Crystal, System, Theory, Remark, Log10 of the rate constant of molecular desorption in s⁻¹ (150 °C)
"methylated amorphous SiO2 (a model of SiOCH), with 2.8 Si-CH3 and 1.4 OH per nm²", "bis(ethylcyclopentadienyl)ruthenium adsorbed on a full inhibitor layer of methanesulfonic acid (bound by MeSO3H + OH* → CH3SO3* + H2O; 0.7 per nm²), 1.45 nm² cell", transition-state theory on rev-vdW-DF2//r²SCAN+rVV10, not checked against measurements; one patch of a glass that a learned potential made; the slab may have a lower form; with estimated vibrations, 12.5